vdW-DF-C09 gives the Ni₈Sb (100) surface (space group I4/mmm, no. 139) (film thickness 11.3 Å) a density of states within about 0.2 eV of the Fermi level of 1.593 states/eV per atom, a spin polarisation near the Fermi level of -55.41 % and a largest spin moment on one atom of 0.563 μB.